First-principles data

PBEsol predicts that VMo<sub>4</sub> (space group C2/m) has a volume of 15 Å³/atom.
r2SCAN gives neutral Al on the B site (Al<sub>B</sub>) in GaAlBP<sub>3</sub> (space group P3m1) (54-atom cell, chemical potentials of the pure elements) a formation energy of -2.0 eV.